α-cristobalite SiO₂(101) functionalized with 4.9 NH₂ groups per square nanometer, reaction N-H* + MgCp2 → N-Mg(C5H5)* + CpH (first ligand exchange), 1.63 nm² surface cell by RPBE//r²SCAN+rVV10 (remark: not checked against measurements; the surface is metastable, as it has a lower form) -> reaction energy from separated reactants to separated products 0.17 eV, energy of reaction with all products still adsorbed, relative to the isolated reactants 0.79 eV, desorption energy of the gas-phase product -0.62 eV